| Formula | Symmetry | System | Theory | Remark | Result |
|---|---|---|---|---|---|
| SrAlF5 | No. 14 | oxygen at the fluorine position, site 4e, (x, y, z) = (0.37, 0.01, 0.78), μ limit with the lowest defect E_form | r²SCAN with HSE06 band edges | - | formation energy with Fermi level in mid gap 1.18 eV |
| Pb(111) deposited on α-cristobalite-structured SiO2(111) | - | - | r²SCAN+rVV10 with HSE06 band edges | - | electron barrier 2.10 eV |
| AsTeSe3 | No. 11 | free holes | r²SCAN + SOC | The undoped crystal's own electrons and holes change the coefficient by 10 μV/K or more up to 10²¹ per cm³ at 300 K, up to 10²¹ at 600 K and up to 10²¹ at 900 K, and the second set's often at heavier doping and lower temperature too. Those values hang on the overlap, and on giving electrons and holes the same relaxation time. r2SCAN can close a real gap. HSE06 gives these bands no gap | Seebeck coefficient at 600 K (doping 1e+18 per cm³) 2 μV/K; Seebeck coefficient at 600 K (doping 1e+19 per cm³) 2 μV/K; Seebeck coefficient at 600 K (doping 1e+20 per cm³) 2 μV/K; Seebeck coefficient at 600 K (doping 1e+21 per cm³) 0 μV/K |
| tetragonal MgSiAs2(001)/cubic InP(100), lattice match 2 | - | - | r²SCAN+rVV10 | not checked against measurements | valence offset (film less substrate) 0.05 eV |
| Co(0001) deposited on LiTaO3(11−20) | - | - | r²SCAN+rVV10 with HSE06 band edges | - | electron barrier 1.50 eV |
| BiInTe2 | No. 160 | manganese at the bismuth position, growth conditions giving the lowest defect formation energy | r²SCAN+rVV10 with HSE06 band edges | further charges may be stable; The perfect crystal gains by a distortion that a defect or a carrier set off in another calculation, so it is probably unstable at 0 K, and these numbers are for the undistorted form | formation energy with Fermi level in mid gap -0.11 eV |
| K3Al2As3 | P21/m | Mn on Al's site, in the growth that favours it most | r²SCAN+rVV10 with HSE06 band edges | - | formation energy with Fermi level at valence band top (charge +2) 0.51 eV; formation energy with Fermi level at valence band top (charge +1) 0.39 eV; formation energy with Fermi level at valence band top (charge 0) 0.59 eV; formation energy with Fermi level at valence band top (charge -1) 1.23 eV |
| Cd4TeSe3 | No. 25 | - | r²SCAN+rVV10 and r²SCAN | - | hole polaron mass 0.54 m_e |
| La2AuSn3 | No. 69 | 197Au Mössbauer parameters | r2SCAN meta-GGA | - | quadrupole splitting (Au) 0.90 mm/s; field gradient Vzz (Au) 8.33 ×10²¹ V/m²; field gradient's asymmetry (Au) 0.34 |
| La6IO12 | No. 148 | - | HSE06 hybrid DFT | - | sizes of the largest moments within atomic spheres (O) 0.12 μB |
| AuBiSb | No. 5 | 197Au Mössbauer parameters | r²SCAN+rVV10 | - | quadrupole splitting (Au) 2.74 mm/s; field gradient Vzz (Au) 25.8 ×10²¹ V/m²; field gradient's asymmetry (Au) 0.11 |
| SrMoF6 | No. 12 | - | r²SCAN+U | - | energy above hull 13 meV/atom |
| U2Cu4As5 | No. 139 | - | r2SCAN meta-GGA | - | electrons per atom (filled shells, U 6d) 2.7; electrons per atom (filled shells, U 5f) 3.0; band centre from the Fermi level (filled shells, U 5f) -0.78 eV; electrons per atom (filled shells, Cu 3d) 9.7; band centre from the Fermi level (filled shells, Cu 3d) -3.27 eV; electrons per atom (filled shells, As 4s) 1.5 |
| ZnMn2GeO6 | R3 | - | r²SCAN+U | - | rms displacement along one axis at 298 K (Zn) 0.083 Å; rms displacement along one axis at 298 K (Mn) 0.065 Å; rms displacement along one axis at 298 K (Ge) 0.060 Å; rms displacement along one axis at 298 K (O) 0.074 Å |
| Sr4AsSe2 | No. 63 | - | r²SCAN+rVV10 | - | volume 33 Å³/atom |
| Mg2TiO4 | P4122 | Nb on Ti's site | r²SCAN with HSE06 band edges | - | transition level above valence band (+1/0) 4.43 eV; transition level below conduction band (+1/0) 0.81 eV |
| m-HfO2 | - | holmium at the hafnium position, growth conditions giving the lowest defect formation energy | r²SCAN with HSE06 band edges | - | formation energy with Fermi level at valence band top (charge 0) 1.82 eV; formation energy with Fermi level at valence band top (charge -1) 2.59 eV |
| BiF5 | No. 87 | free holes | HSE06 + SOC | The holes are so heavy that they may hop rather than move in bands, which the calculation assumes | Seebeck coefficient at 900 K (doping 1e+18 per cm³) 916 μV/K; Seebeck coefficient at 900 K (doping 1e+19 per cm³) 718 μV/K; Seebeck coefficient at 900 K (doping 1e+20 per cm³) 520 μV/K; Seebeck coefficient at 900 K (doping 1e+21 per cm³) 321 μV/K |
| PtO2(O2) | C2/m | - | r²SCAN+rVV10 | - | rms displacement along one axis at 298 K (Pt) 0.081 Å; rms displacement along one axis at 298 K (O) 0.196 Å |
| MnNi15Sn4 | P4/mmm | - | r²SCAN + SOC | - | orbital moments (spins along c, Mn) 0.014 μB; orbital moments (spins along a, Mn) 0.016 μB |
| Y4Al2O9 | P21/c | N on O's site, site 4e at 0.11 0.74 0.54, in the growth that favours it most | r²SCAN with HSE06 band edges | - | formation energy with Fermi level at valence band top (charge +1) 0.43 eV |
| NiGa2Te4 | No. 1 | - | r²SCAN+rVV10 | - | rms displacement along one axis at 298 K (Ni) 0.119 Å; rms displacement along one axis at 298 K (Ga) 0.118 Å; rms displacement along one axis at 298 K (Te) 0.114 Å |
| Sr4Zn3 | R-3m | - | r2SCAN meta-GGA | - | states at the Fermi level 0.62 per eV per atom |
| Rh2IrSn4 | No. 12 | 193Ir Mössbauer parameters | r2SCAN meta-GGA | - | quadrupole splitting (Ir) 1.88 mm/s; field gradient Vzz (Ir) 12.1 ×10²¹ V/m²; field gradient's asymmetry (Ir) 0.22 |